DFT results

r2SCAN-L run on orthorhombic ordered Hf0.5Zr0.5PtGa2 (space group Amm2, #38), at 16 GPa finished: calculated electronic band gap = 0.00 eV
HSE06 run on orthorhombic strontium tin oxide (space group Cmcm, #63) (remark: without LO-TO splitting) finished: ω_max(Γ) = 689 cm^-1